Calculated properties

formula  symmetry  system  functional  remark  result
CoNi4Ir7  Cmmm  -  HSEsol  -  density of states within about 0.4 eV of the Fermi level 0.877 states/eV per atom
lutetium bismuth oxide (LuBiO4)  No. 15  -  r²SCAN  -  mean electron mass 0.29 electron masses
intermetallic Mo2RhCo  No. 123  -  r2SCAN+rVV10  -  volume 13.5 Å³ per atom
intermetallic MnRhCoGa  No. 216  -  LDA  -  calculated band gap 0.00 eV
B2AsP  No. 115  2/2 superlattice  HSE06  -  volume 12.5 Å³ per atom
intermetallic Zr8FeNiCo2  No. 90  2/2 superlattice  GGA-PBEsol  -  density of states within about 0.4 eV of the Fermi level 1.196 states/eV per atom
Cd4CoCu3  P4/mmm  -  PET-OMat-S (machine-learned potential)  -  bulk modulus 89 GPa
intermetallic Ta4Nb2Mo3W3  No. 166  1/1 superlattice  HSE06  -  calculated band gap 0.00 eV
Cs3Rb3TeSe5  P31m  2 + 2 superlattice  PET-OMat-S+D3(BJ) (machine-learned potential)  -  volume 42.6 Å³ per atom
intermetallic PdRhAl4  No. 129  2/2 superlattice  HSE06  doubtful: it includes the strain energy of another functional's geometry  energy of formation -0.77 eV per atom
intermetallic MgPbBi2  No. 123  -  GGA-PBEsol  -  lattice constant a 4.036 Å; lattice constant c 6.945 Å; density 9.534 g/cm³; mean distance to the nearest neighbour 3.263 Å; mean distance from Mg to its 10 nearest neighbours 3.309 Å
hafnium tantalum niobium silicide (Hf2TaNbSi2)  No. 28  1/1 superlattice  r²SCAN  -  density of states within about 0.4 eV of the Fermi level 0.500 states/eV per atom
La2CoNiCu2Si4  No. 11  2/2 superlattice  PET-OMat-S (machine-learned potential)  -  volume 16.6 Å³ per atom
intermetallic Fe3Pt4Ni  No. 139  -  r²SCAN  -  energy of formation -0.32 eV per atom
intermetallic Mg2RuAg  No. 123  -  HSE12s  -  volume 16.0 Å³ per atom
Pb4SSeTe2  R-3m  -  GGA-PBEsol  -  mean electron mass 0.12 electron masses